Within r2SCAN+rVV10, a surface In atom (bonded to 4 O, and to Cl of the adsorbate; 1.3 Å below the adsorbate-free surface's top heavy atom) beside reacted SiMe3Cl (split into C3H9Si (on O) and Cl (on In)) on amorphous InGaZnO4 with 6.9 OH per nm² (coverage 0.86 per nm²) (remark: one small patch, and a learned potential made the glass; the surface is metastable, as it has a lower form; other products may be lower) is found to have an In-O bond length (min) of 2.03 Å, a distance from In to its farthest bonded O neighbor of 2.20 Å and a substrate–adsorbate bond distance d(In–Cl) of 2.44 Å.